compound; case; method; remark; avg. ICOHP(Cu–Cu) of intact backbonds before modification (lifted surface Cu bound to 3 added Br) [eV]; bond-averaged ICOHP of the back bonds to Cu left intact by the modification (modified surface, outwardly displaced surface Cu bound to 3 added Br) [eV]
initially bare Cu(111), after adsorbing 18.2 Br per nm²; 0.66 nm² cell; r2SCAN+rVV10; "a rebuilt layer, which a real surface needn't reach; from a provisional projection"; -0.92; -0.08